rVV10 predicts that a sheet of SnGeBr2I2 (#10) (1 layer thick) has an electron affinity of 4.40 eV.

DFT-PBEsol gives SnSi4C3Ge2 (#119) a lattice constant a of 3.455 Å, a lattice constant c of 25.41 Å, a density of 4.515 g/cm³, a mean distance to the nearest neighbour of 2.067 Å and a shortest distance between two atoms of 1.976 Å.

DFT-PBE gives Ba2ZrTiO6 (#225) a static dielectric constant of 385.5.

PBE0 predicts that neutral Ge(Si) in Ge3Si3N8 (#146) (simulation box of 28 atoms) has a computed widest gap near the Fermi level of 5.052 eV and a computed gap between filled and empty levels of 5.052 eV.

DFT-PBE predicts that the (11-20) surface of Nb3VN4 (P-6m2) (4.4 Å film) has a work function of 3.79 eV.

DFT-r2SCAN gives the (001) surface plane of Pd2SiGe (#4) (thickness t = 5.4 Å) (remark: doubtful) a work function of 4.50 eV.

rev-vdW-DF2 gives Co2Br5Cl (Amm2) (remark: doubtful) a hole mass (harmonic mean over directions) of 3.339 m_e.

HSE06@PBE predicts that the (110) surface plane of Na2PtH6 (#225) (thickness t = 7.7 Å) has an electron affinity of 2.21 eV.

DFT-PBE predicts that Ga2Al2P3As (#160) has a volume of 21.5 Å³ per atom.

DFT (LDA) predicts that phenacite-type germanium(IV) nitride (remark: doubtful) has a formation energy of -0.38 eV per atom. Experiment gives Ge3N4 (phase not stated) a formation enthalpy of -61.9 kJ/mol (298 K).

revTPSS predicts that Al4P3As (#38) has a volume of 21.2 Å³ per atom.

rVV10 predicts that neutral H(i) in Mo4SSe7 (#156) (simulation box of 36 atoms) has a computed widest gap near the Fermi level of 0.224 eV and a computed gap between filled and empty levels of 0.000 eV.

DFT-PBE predicts that a neutral Re vacancy (site 1 of 2) in ZrRe2 (P63/mmc) (36-atom cell) has a density of states within about 0.4 eV of the Fermi level of 0.897 states/eV per atom.

DFT-PBEsol gives the (001) surface plane of rock-salt zirconium mononitride (thickness t = 6.9 Å) (remark: doubtful: it includes the strain energy of another functional's geometry) a surface energy of 1.63 J/m².

DFT-PBEsol gives Sb(Ti) in a sheet of titanium diselenide (with 8.33% antimony and +3% equibiaxial strain in the sheet plane) a work function of 5.54 eV.

DFT-PBEsol gives the (100) surface of LaFeSi (P4/nmm) (16.2 Å film) (remark: doubtful) a density of states within about 0.2 eV of the Fermi level of 1.124 states/eV per atom.